Computed values

Within PBEsol, Cu4Sc3Si4(001) surface (Immm, #71) is found to have a surface energy γ of 1.92 J/m².
CHfInNb(10-10) surface (P6_3mc, #186) was studied in r²SCAN, where its surface energy γ equals 1.84 J/m².
The (10-12) surface of MnAs2O6 (P-31m) was studied in r²SCAN, where its surface energy γ equals 0.88 J/m².
C2SiZr3(20-21) surface (P6_3/mmc, #194) was studied in r²SCAN, where its surface energy γ equals 2.00 J/m².
Lu2MgS4 thiospinel(210) surface was studied in r²SCAN, where its surface energy γ equals 0.86 J/m².
BCu2GaSe4(102) surface (I-4, #82) was studied in r²SCAN+rVV10, where its surface energy γ equals 0.58 J/m².
CaF5Fe(011) surface (P2_1/c, #14) was studied in r²SCAN, where its surface energy γ equals 0.51 J/m².
The (11-1) surface of SbNS2F6 (C2/m) was studied in r²SCAN+rVV10, where its surface energy γ equals 0.16 J/m².
Co5Ga4Mn(110) surface (P4/mmm, #123) was studied in r²SCAN, where its surface energy γ equals 1.74 J/m².
Within r²SCAN, Ge2InLiSe6(110) surface (Cc, #9) is found to have a surface energy γ of 0.22 J/m².
Cl2PdTe(111) surface (P-1, #2) was studied in r²SCAN+rVV10, where its surface energy γ equals 0.27 J/m².
elpasolite cesium sodium bismuth chloride(100) surface was studied in r²SCAN+rVV10, where its surface energy γ equals 0.31 J/m².
N3SnSr3(2-1-13) surface (R-3, #148) was studied in r²SCAN, where its surface energy γ equals 0.76 J/m².
Within r²SCAN, the (101) surface of Sc5SiTe5 (C2/m) is found to have a surface energy γ of 0.49 J/m².
Within r²SCAN, Cu4InMg(311) surface (F-43m, #216) is found to have a surface energy γ of 1.38 J/m².
Within r²SCAN+rVV10, GeS5Sc5(101) surface (C2/m, #12) is found to have a surface energy γ of 0.85 J/m².
AgIn2PSe2(001) surface (I-4m2, #119) was studied in r²SCAN+rVV10, where its surface energy γ equals 0.33 J/m².
The (210) surface of HfCu4Cd (F-43m) was studied in r²SCAN, where its surface energy γ equals 1.98 J/m².
Ge2InLiO6 pyroxene(210) surface was studied in r²SCAN+rVV10, where its surface energy γ equals 1.07 J/m².
The (10-17) surface of PbSnTeSe (R3m) was studied in r²SCAN+rVV10, where its surface energy γ equals 0.40 J/m².
Mg2N4SiSn(110) surface (I-42m, #121) was studied in r²SCAN (remark: may be polar), where its surface energy γ equals 2.30 J/m².
INaNi2O6(0001) surface (R3, #146) was studied in r²SCAN+U (remark: may be polar), where its surface energy γ equals 0.93 J/m².
Within r²SCAN, Ga5Mn2(100) surface (P4/mbm, #127) is found to have a surface energy γ of 1.03 J/m².
Within PBEsol, In3MgSc5(10-10) surface (P6_3/mcm, #193) is found to have a surface energy γ of 1.26 J/m².
FeGa3Mn2(110) surface (Cmce, #64) was studied in r²SCAN, where its surface energy γ equals 1.43 J/m².
Nb5Te4(100) surface (I4/m, #87) was studied in r²SCAN, where its surface energy γ equals 0.42 J/m².
Within r²SCAN, the (112) surface of Y4Al4O11 (P1) is found to have a surface energy γ of 1.56 J/m².
Within r²SCAN+rVV10, AgOSc3(110) surface (I4/mcm, #140) is found to have a surface energy γ of 1.67 J/m².
Within r²SCAN, InRh3Sc2(0001) surface (P-3m1, #164) is found to have a surface energy γ of 1.94 J/m².
Within r²SCAN+rVV10, In3Sb2Te(103) surface (Immm, #71) is found to have a surface energy γ of 0.44 J/m².
Cu2GeHgS3Se(110) surface (Cm, #8) was studied in r²SCAN, where its surface energy γ equals 0.42 J/m².
ω-Al7Cu2Rh(110) surface was studied in r²SCAN, where its surface energy γ equals 1.44 J/m².